Computed values

non-defect Si-O bond near the interface of a-SiO2 covered by a-HfO2 (1.3 Å into the amorphous SiO2 from interface 1, total charge 0, reaction: Si-O + H2 → Si-H + H-O) was studied in RPBE + transition-state theory with a kT/h prefactor (remark: one path at one site in one model; not checked against measurements), where its lg(kf/s⁻¹), ZPE-corrected, at 125 °C equals -37.2 and its lg(kf/s⁻¹), ZPE-corrected, at 400 °C equals -16.5.
Within B3LYP-D4/C-PCM, the first transition state in the aqueous cleavage of the Ge-Ge bond of Ge(GeH3)(OH)2-GeH3 (a cluster model of germanium) by water (3 further explicit waters, in pure water, associative path; at this point: Ge-O forms and H transfer) is found to have an internuclear distance of the scissile Ge–Ge bond to the leaving group of 2.441 Å, an imaginary frequency (absolute value) of 494 cm-1, an internuclear distance of the nascent Ge–O bond of 1.947 Å and a ∠(incoming group···central atom–leaving group) of 108 deg.
The reaction HCl(g) → HCl(surface, split or whole) on surface of amorphous HfO2, initially clean, with HCl adsorbed at an areal density of 0.8 nm⁻² (1.20 nm² cell) was studied in HSE06//r2SCAN+rVV10 (remark: not checked against measurements; one patch of a glass that a learned potential made), where its avg. reaction energy, zero to current coverage equals -2.46 eV.
the polar Pca2₁ phase of Hf0.5Zr0.5O2 with 6.25 cat.% Ga and compensating vacancies on 1.56% of O sites (stress-free, one quasi-random Hf15Zr15Ga2O63 cell, single domain, axis 1 the long one and 3 along the polarization as counted from fluorite) was studied in r2SCAN+rVV10, where its clamped-ion term e33^(0) equals 0.58 C/m2, its e33 − e33^(0), with e33^(0) the clamped-ion term equals -1.82 C/m2 and its clamped-ion elastic constant C33 equals 443 GPa.
Within detailed balance with unit sticking on rev-vdW-DF2, CH2NH/CoSi2(111) (Si-terminated) (remark: this method missed its lab check on binding energies) is found to have a log10(k_des/s⁻¹) at 200 °C of 1.5, a log10(k_des/s⁻¹) at 300 °C of 4.3 and a log10(k_des/s⁻¹) at 400 °C of 6.3.
Within r²SCAN, an O atom (bonded to 2 Ga and 1 Zn at 1.84 to 1.97 Å) (the lower in coupling of 2 such) in a-In–Ga–Zn–O with cation ratio In:Ga:Zn = 1:3:2 (defect-free, quenched sample 3) (remark: such values missed their lab check; a learned potential made the glass) is found to have a NQCC C_Q for ¹⁷O of 4.34 MHz and a η (EFG) of 0.52.
Within scalar-relativistic LDA, the Mg + Zn system (two neutral atoms in free space) (lowest electronic state found, spin-unrestricted) (remark: unlike r2SCAN's) is found to have a Nα − Nβ at R = 1.6 Å of 0.00.
Within LC-ωPBE-D3(BJ)/SMD//B3LYP-D4, the wet-etch step in which H2SO4 in water breaks the Ga-As bond of the GaAs cluster model Ga(OH)2(H2O)-AsH2 (3 further explicit waters, etchant at 1 mol/L, its parts already together, a path on which the metal first binds the new group) (remark: this method missed its lab check; the change with temperature is unreliable; the metal has fewer neighbors than in many solids, so may react far more easily than its film; the metal may hold too few waters; ωB97M-V's barriers on metals are below measured ones) is found to have a log₁₀(k_TST/s⁻¹) per bond (80 °C, [preassociated etchant] = 1 M) of 4.5 and a log₁₀(k_TST/s⁻¹) per bond (160 °C, [preassociated etchant] = 1 M) of 6.0.